| compound | symmetry | system | lab value | theory | modulus of rigidity (G) [GPa] | tensile modulus [GPa] |
|---|---|---|---|---|---|---|
| MnPt2B | Cmcm | - | - | DFT-r2SCAN | 56 | 153 |
| RbBF4 (rubidium tetrafluoroborate) | Pnma | - | - | DFT-r2SCAN | 7 | 19 |
| Cs2BaI4 | R-3 | - | - | DFT-r2SCAN | 5 | 12 |
| CaMgTe2 | R-3m | - | - | r²SCAN+rVV10 | 28 | 71 |
| Sn2TeS | R-3m | - | - | r²SCAN+rVV10 | 31 | 78 |
| AlMo(BO3)2 | R-3 | - | - | r²SCAN+U | 117 | 297 |
| PaMn2Ge2 | I4/mmm | - | - | DFT-r2SCAN | 64 | 160 |
| MgRh3 | Imm2 | - | - | DFT-r2SCAN | 93 | 242 |
| AsSe2 | P21 | - | - | r²SCAN+rVV10 | 13 | 33 |
| CrB-type scandium monosilicide | - | - | - | DFT-r2SCAN | 76 | 185 |
| K2O (dipotassium oxide) | Fd-3m | - | - | DFT-r2SCAN | 6 | 16 |
| Ca2Pd3Ge | R-3m | - | - | DFT-r2SCAN | 36 | 97 |
| AlBO3 (aluminum orthoborate) | C2/c | - | - | DFT-r2SCAN | 191 | 461 |
| Bi2SiO5 (bismuth metasilicate) | Cmc21 | - | - | DFT-r2SCAN | 51 | 125 |
| MgZn3O4 | I4/mmm | - | - | DFT-r2SCAN | 87 | 226 |
| VO (vanadium monoxide) | C2/m | - | - | r²SCAN+U | 109 | 274 |
| CoNiGaAs | Pmn21 | no spin | - | DFT-r2SCAN | 60.7 | 161 |
| Mg2Fe6Ni6As7 | P-6 | - | - | DFT-r2SCAN | 34 | 94 |
| Lu2HSe | P4/nmm | - | - | DFT-r2SCAN | 39 | 100 |
| CaMg5Ni2O8 | I4/mmm | - | - | DFT-r2SCAN | 118 | 286 |
| Li3Hf2Cu3 | P4/mmm | - | - | DFT-r2SCAN | 21 | 53 |
| MgZn2GaN3 | R3m | - | - | DFT-r2SCAN | 77 | 197 |
| beta-diplatinum silicide | - | - | - | DFT-r2SCAN | 32 | 92 |
| β-molybdenum disilicide | - | - | MoSi2 (I4/mmm): Young's modulus = 400 GPa (298 K); MoSi2 (tetragonal, I4/mmm): shear modulus = 166.5 GPa (about 96% dense, 6.041 g/cc) | DFT-r2SCAN | 165 | 397 |